{"formula": "alpha-quartz SiO₂(0001) carrying 9.7 geminal silanols per square nanometre", "case": "band of the rock of CH3 bonded to Si (the highest in wavenumber of 3 such; 3 modes per cell) at the reacting site after the step O-H* + SiMe3(NMe2) → O-SiMe3* + HNMe2, A_cell = 1.4 nm²", "xc": "r2SCAN+rVV10", "remark": "the product may have lower forms", "fraction of the band's vibrational character from the assigned motion [%]": 67}